Computed values

r²SCAN+rVV10 predicts that Zn3Li2NaP3 (space group R3m) (spin-unpolarized) has a crystal density of 3.81 g/cm^3 and a cohesive energy of the solid of 2.74 eV atom⁻¹.
r²SCAN+rVV10 predicts that Be2BH4F3 (space group P21) has a crystal density of 1.52 g/cm^3, a decomposition energy (negative if stable) of 27 meV atom⁻¹ and a cohesive energy of the solid of 4.24 eV atom⁻¹.
r²SCAN+rVV10 gives MnSbO4 (space group Cmmm) a crystal density of 5.95 g/cm^3, a decomposition energy (negative if stable) of -25 meV atom⁻¹ and a cohesive energy of the solid of 4.79 eV atom⁻¹.
r²SCAN+D4 predicts that Si2H6S (space group I41md) has a crystal density of 0.60 g/cm^3.